Computed values

With RPBE ΔSCF on r²SCAN+rVV10 geometries, we obtain for a surface Ru atom (bonded to H, 6 Al and 4 Ru, and to Si of the adsorbate; 0.1 Å above the adsorbate-free surface's top heavy atom) beside reacted SiHCl3 (split into Cl2Si (on Ru), H (on Ru) and Cl (on Al and Ru)) on clean RuAl(110) slab (θ = 1.00 nm⁻²) (remark: its lab check passed, but had no case like this; other products may be lower) a XPS chemical shift of Ru 3d5/2 from the substrate component of 0.27 eV.